First-principles data

We ran PBEsol+DMFT on an As-on-Pd substitution (As(Pd)) in A15 PdV3 (25% As-doped) and found that its highest long-lived on-site d-electron moment in the paramagnetic (PM) phase is 0.248 μ_B and its max. instantaneous d moment is 1.927 μ_B.